Computed values

With rVV10, we obtain for a 2D sheet of InSbSSe2 (P3m1) (3-layer) (remark: doubtful) an ionization energy of 4.78 eV.
Calculations on the (110) InAlAsSb surface (Pmn2_1) (3.7-Å-thick slab) with DFT-HSE06 yield a computed band gap of 2.27 eV.